DFT results

When a substrate-free HfO2 film with a thickness of 8 cation layers, cut parallel to the (011) plane of the polar Pca21 crystal (c-axis polarization, per 37 Å² cell: 1 extra OH⁻ on the positive side, 1 extra H⁺ on the negative side) is calculated with LDA on r²SCAN+rVV10 geometries (remark: not checked against measurements; rough, as the bare film leaves this phase), the reaction energy ΔE per +/− charge pair deposited on the surfaces of the adsorbate-free slab, with H2O as reactant (negative if downhill) is -1.432 eV.

When non-resonant production of the Hf⁺/S⁻ ion pair by electron impact on gaseous HfS is calculated with CCSD(T)//ωB97X-D3(BJ) (remark: not checked against measurements; includes a large, rough spin-orbit shift; an atom's spin-orbit lowering may be too small), the thermochemical onset at 0 K is 10.44 eV.

We ran RPBE//rev-vdW-DF2 on CH3OH(a) → CH3(a) + OH(a) on fluorine-precovered molybdenum (110) at 10.7 F nm⁻² (lateral cell area: 1.12 nm²) (remark: the layer has a lower arrangement that the search missed; counts from the reactant's rearranged layer; the top may be too high, as its layer is in a higher form than the reactant's; any barrier to entering the layer is left out) and found that its TS energy vs. gas-phase reactant is 1.27 eV.

We ran r²SCAN+rVV10 on the reaction [CH3O3S]* + HfCp(NMe2)3 → NMe2* + [CH3O3S]Hf(C5H5)(NMe2)2 (HfCp(NMe2)3 = (cyclopentadienyl)tris(dimethylamido)hafnium) at a full inhibitor layer of methanesulfonic acid (bound by MeSO3H + NH2* → CH3SO3* + NH3; 3.4 per nm²) on a-Si3N4 with 4.3 NH2/nm² and 4.3 NH/nm² (slab cell with a surface area of 1.16 nm²) (remark: not checked against measurements; from a constrained structure, not a true saddle; its edge-sharing tetrahedra may be unusually reactive; one patch of a glass that a learned potential made; the slab has a lower form) and found that its apparent barrier (transition state vs. separated reactants) is 3.27 eV and its activation barrier from the adsorbed state is 4.08 eV.

When a Ga atom (bonded to 4 O at 1.79 to 1.93 Å) in amorphous In-Ga-Zn-O (In:Ga:Zn = 2:1:3) (defect-free, melt-quenched sample 2) is calculated with LAK on r²SCAN geometries (remark: such values missed their lab check; a learned potential made the glass), the ⁷¹Ga quadrupolar coupling constant C_Q is 18.4 MHz.

When gaseous LuO⁺ (singlet, cation of: lutetium monoxide) is calculated with ωB97X-D3(BJ), the Lu–O distance is 1.729 angstrom.

We ran r²SCAN on the interstitial-interstitial B–O complex in Al (Fm-3m) (108 atoms in the defect-free supercell) and found that its B–O separation in the most stable configuration found is 3.22 angstrom.

We ran optB88-vdW//rev-vdW-DF2 on the SiIN(CH3)2/HfSi(210) adsorption system (Si-terminated surface, crystal axes chosen so that b < c < a) (remark: the same calculation in rev-vdW-DF2 missed its lab check; some starts fell apart, so it may be short-lived) and found that its formation energy, gas references CH4, NH3, SiH4, HI and H2 is -1.09 eV.

We ran r²SCAN+rVV10 on monoclinic (P21/c) ZrO2 with Si on 6.25% of the cation sites (clamped to the polar phase's (111) plane at -2% biaxial strain, in its own lowest orientation, one quasi-random Zr30Si2O64 cell) (remark: not checked against measurements; the polar phase is strongly distorted; the monoclinic phase is strongly distorted) and found that its total energy difference with respect to the Pca2_1 ferroelectric film is -6.9 meV per formula unit.

We ran DLPNO-CCSD(T)/CBS//B3LYP-D4 plus ωB97M-V/SMD solvation on the aqueous cleavage of the Ge-O bond of GeH3-OH by H2O2 (keeping its O-O bond) (explicit solvation by 3 further H2O, 1 mol dm⁻³ etchant, by an associative mechanism) (remark: this method missed its lab check) and found that its Gibbs free energy barrier at 25 °C (largest rise from the reactants or any preceding minimum) is 110.8 kJ/mol and its log₁₀(k_TST/s⁻¹) per bond (25 °C, [etchant] = 1 M) is -6.6.

When the gas-phase dissociative electron attachment e⁻ + ZrF4(NHMe2) → ZrF4⁻ + HNMe2 is calculated with B2GP-PLYP-D3(BJ)//ωB97X-D3(BJ) (remark: not checked against measurements), the thermochemical onset at 0 K is 0.66 eV.

We ran r²SCAN on an O atom (bonded to 1 In, 1 Ga and 2 Zn at 1.86 to 2.38 Å) in amorphous InGaZnO4 (defect-free, melt-quenched sample 7) (remark: such values missed their lab check; a learned potential made the glass) and found that its ¹⁷O NMR quadrupolar coupling parameter C_Q is 3.86 MHz and its EFG asymmetry parameter η is 0.72.

We ran DD-r²SCAN on a Pb-for-Ga substitution in alpha-GaN (ground-state structure at each charge state q) (remark: not checked against measurements) and found that its relaxation volume in charge state +1 with the Fermi level at the valence band maximum is 10.0 Å3, its charge-state +1 relaxation volume, Fermi level pinned to the conduction band edge is 16.0 Å3, its rate of change of the formation energy with equibiaxial tensile strain in (001), charge +1, Fermi level at the top of the valence band is -227 meV/% and its dE_f/dε (uniaxial stress ∥ [100], tensile ε > 0, q = +1, EF = E_VBM) is -76 meV/%.

We ran DD-RSH-CAM on interstitial C in diamond cubic Si (remark: a lower state may be missing; this method missed its lab check) and found that its (+1/0) CTL above the VBM is 0.38 eV and its (+1/0) CTL below the CBM is 0.71 eV. In experiments on Si (Fd-3m), the defect level above the valence band is 0.27 eV (for C, interstitial, donor, (+/0)) and the defect level below the conduction band is 0.9 eV (for C, donor (+/0), interstitial).

When a primary knock-on oxygen atom in SiO2 (alpha-quartz phase, 2 bonds to Si, simulation cell of 180 atoms at 0 K, initial velocity roughly 3° from [11-20] and 22° from head-on to a bonded neighbour, O atom 4.9 Å forward along that line and 0.3 Å off it, one run with recoil energy 39.1 eV) is calculated with r²SCAN molecular dynamics, the E_pot(t = 2.59 fs) − E_pot(perfect crystal) is 10.80 eV, the E_pot(t = 3.66 fs) − E_pot(perfect crystal) is 18.55 eV, the E_pot(t = 5.53 fs) − E_pot(perfect crystal) is 12.64 eV, the E_pot(t = 8.81 fs) − E_pot(perfect crystal) is 8.84 eV, the E_pot(t = 13 fs) − E_pot(perfect crystal) is 12.24 eV and the E_pot(t = 18.38 fs) − E_pot(perfect crystal) is 13.47 eV.

We ran scalar-relativistic PBE0 on an isolated pair of neutral Ru and Sb atoms (lowest electronic state found, head-on collision, by centre-of-mass energy) (remark: not checked against measurements) and found that its distance of closest approach at 1 eV is 1.950 angstrom, its distance of closest approach at 3 eV is 1.866 angstrom, its distance of closest approach at 10 eV is 1.700 angstrom, its distance of closest approach at 30 eV is 1.488 angstrom, its distance of closest approach at 100 eV is 1.219 angstrom and its distance of closest approach at 300 eV is 0.960 angstrom.

We ran RPBE ΔSCF on r²SCAN+rVV10 geometries on a surface Ti atom (bonded to H and 5 N; 0.1 Å below the adsorbate-free surface's top heavy atom) beside intact adsorbed SiH(NMe2)3 on bare TiN(100) (coverage 0.86 per nm²) (remark: its lab check passed, but had no case like this; its calibration, in a metal, may not carry over) and found that its Ti 2p3/2 binding energy (referenced to the Fermi level, calibrated to one measured line) is 454.76 eV.

We ran rev-vdW-DF2//r²SCAN+rVV10 on the reaction O(surface) + 1/2 S2(g) → S(surface) + 1/2 O2(g) on initially bare anatase TiO2(101), after replacing 3.4 O per nm² by S (A = 1.16 nm² per surface cell) (remark: not checked against measurements) and found that its average ΔE of reaction over the coverage range from zero to the present coverage is 1.88 eV.

We ran transition-state theory on ωB97M-V//PBE0-D3(BJ) on the gas-phase reaction Ti(NMe2)3(OEt) → TiH(NMe2)3 + MeCHO (remark: not checked against measurements) and found that its log10 k_uni (s⁻¹) in the high-pressure limit at 200 °C is -11.7, its log10 k_uni (s⁻¹) in the high-pressure limit at 300 °C is -7.4 and its log10 k_uni (s⁻¹) in the high-pressure limit at 400 °C is -4.3.

We ran r²SCAN on r²SCAN+rVV10 geometries on a free-standing (001) film of 6 cation layers cut from monoclinic (P21/c) Hf0.5Zr0.5O2 (Hf and Zr in alternate planes, with 2 H2O taken up on each face per 27 Å² cell) (remark: not checked against measurements; sensitive to the arrangement of H) and found that its magnitude of the vacuum-level offset between the two faces is 0.25 eV.

When the reaction Y* + 3 F* + 2 SiCl4(g) → Y vacancy + YFCl2(g) + 2 SiFCl3(g) at a top Y atom (originally bonded to 3 O and 3 F) on fluorinated bixbyite Y2O3(111), F areal density 3.1 × 10¹⁴ cm⁻² (A = 1.94 nm² per surface cell) is calculated with RPBE//r²SCAN+rVV10 (remark: r2SCAN+rVV10 missed its lab check on which materials etch), the overall reaction energy per removed atom is 5.31 eV.

We ran LAK with a full core hole on r²SCAN geometries on an O atom (neighbours Ga at 1.83 Å (which has 4 O), Zn at 1.94 Å (4 O), In at 2.18 Å (5 O)) in amorphous In-Ga-Zn-O (In:Ga:Zn = 1:3:6) (quenched structure 3, no defects, broadening of 1 eV, energy axis shifted so the ZnO peak matches experiment) (remark: such values missed their lab check; a learned potential made the glass) and found that its O K-edge absorption threshold (taken at a cross-section of 0.25 Mb) is 532.08 eV, its centre of gravity of the oxygen K-edge X-ray absorption spectrum over 528–548 eV is 538.14 eV, its O K-edge XANES peak energy (peak 1 of 3) is 534.1 eV, its O K-edge absorption peak energy (2nd of 3 peaks) is 537.5 eV and its energy of the 3rd of 3 peaks in the O K-edge XAS spectrum is 544.0 eV.

We ran ωB97M-V//ωB97X-D3(BJ) on the gas-phase electron-impact dissociative ionization e + InBr2I → InBrI⁺ + Br + 2e (remark: not checked against measurements) and found that its thermochemical onset at 0 K is 10.67 eV.

We ran r²SCAN+rVV10//rev-vdW-DF2 on the reaction Rh(C2H4)(Cp)* → Rh(C2H4)* + (Cp)* on Rh(211) (remark: the same calculation in rev-vdW-DF2 missed its lab check; no saddle, as the path falls straight to the products; the slab's lower magnetic state isn't used) and found that its top of the proposed energy profile, referenced to the adsorbed reactant is 0.05 eV.

We ran rev-vdW-DF2 on r²SCAN+rVV10 geometries on one HCl molecule in OSG network (SiCOH) of composition Si27C18O45H54 with 1.5 silicon atoms per CH3 group (lowest-energy solute site in one amorphous cell, centred 2.92 Å from the nearest atom of the solute-free host, minimum solute–host separation r(H–O) = 1.91 Å) (remark: not checked against measurements; the glass is a bond-switching model) and found that its incorporation energy relative to the isolated gas species (negative if bound) is -0.41 eV.

We ran PBEsol on HSE06 geometries on interstitial Ta in 4H-SiC (P63mc) (4H polytype, charge 0, spin 1/2, about C3v symmetry, nucleus: Si with 4 C at 1.87 to 1.89 Å, 3.68 Å from the atom with the most spin, mean of 3 alike) and found that its local spin population from Voronoi analysis is 0.005 electrons.

We ran rev-vdW-DF2 with spin-orbit coupling on a 5-layer stack of MoS2 in AbA CaC BcB CaC AcA stacking (sites lettered from the bottom, anions in capitals) (remark: not checked against measurements) and found that its valence band maximum at the Γ point with respect to the top-surface vacuum level is -5.540 eV, its fraction of the VBM state localized on layer 1 from the bottom is 11 %, its fraction of the VBM state localized on layer 2 from the bottom is 34 %, its fraction of the VBM state localized on layer 3 from the bottom is 31 %, its fraction of the VBM state localized on layer 4 from the bottom is 20 % and its fraction of the VBM state localized on layer 5 from the bottom is 4 %.

When [Cu(C2O4)2(H2O)]2− in water (square pyramidal, doublet, ligand bound by 4 carboxyl O; ligand, in any protonation state: oxalate) is calculated with B3LYP-D4/C-PCM with no outer waters, the copper–carboxyl oxygen bond length is 1.976 angstrom and the copper–water bond length is 2.367 angstrom.

When the reaction In-O + H2O → In-OH + H-O of one molecule with one In-O bond in a-In2O3 (lowest of all such bonds tested) is calculated with r²SCAN on r²SCAN+rVV10 geometries (remark: barely checked against measurements; a learned potential made the glass; probably about 0.2 eV too low, to judge by coupled cluster on molecules; the search is unsure in glasses with a metal; the molecule may have easier ways to react; the attacked bond doesn't fully break), the relative TS energy ΔETS (w.r.t. the gas-phase reactant and guest-free glass) is 0.33 eV.

When a Cl atom (in Cl3MoO; bonded to Mo, and to 2 W of the surface) of the adsorbed product of the step MoOCl4 → MoOCl3* + Cl* on pristine W(110) (adsorbate coverage of 0.88 per nm²) is calculated with RPBE ΔSCF on r²SCAN+rVV10 geometries (remark: not checked against measurements; not fully relaxed in its magnetic state; the product may have lower forms), the BE(Cl 2p3/2) + Φ(adsorbate-free surface) − BE(Cl 2p3/2, Cl bonded to Mo in MoOCl4 gas) is -1.79 eV.

When an O vacancy near the interface of orthorhombic Hf0.5Zr0.5O2(100) on amorphous Al2O3 (0.0 Å into the amorphous Al2O3 from interface 1, total charge 0, reaction: among the atoms of the O vacancy + H2, a step that breaks Al-H and Al-H and forms Zr-H and Hf-H) is calculated with r²SCAN (remark: one path at one site in one model; a more direct path may be much lower; a higher saddle may be missing; more than one step, with one saddle converged; not checked against measurements), the forward activation energy is 1.07 eV.

We ran scalar-relativistic r²SCAN on an isolated system of one neutral fluorine atom and one neutral osmium atom (lowest electronic state found, unrestricted calculation) and found that its excess of α over β electrons at an interatomic distance of 1.1 Å is 1, its excess of α over β electrons at an interatomic distance of 1.2 Å is 1, its excess of α over β electrons at an interatomic distance of 1.3 Å is 1, its excess of α over β electrons at an interatomic distance of 1.4 Å is 3, its excess of α over β electrons at an interatomic distance of 1.5 Å is 3 and its excess of α over β electrons at an interatomic distance of 1.6 Å is 3.